Calculated properties

crystal; system; method; remark; result
an O vacancy with added H near the interface of Al2SiO5 on GaN(0001); 1.1 Å into the amorphous Al2SiO5 from interface 2, the N face, (000-1), of GaN against Al2SiO5; HISS; "one site in one model; shallow levels aren't counted; the passivant doesn't stay bonded at the defect; includes a wider rearrangement of the stack; its depth differs with its charge"; "stable charge state q at E_F = E_V (GaN) 3 e; q (E_F at GaN CBM) 1 e"
Mo atom dissolved interstitially in amorphous La2Si2O7; charge state 0, averaged over the lowest-energy site in each cell; r2SCAN meta-GGA; a learned potential made the glass; "net atomic charge of Mo from Bader analysis 0.72 e; net spin moment 4 Bohr magnetons"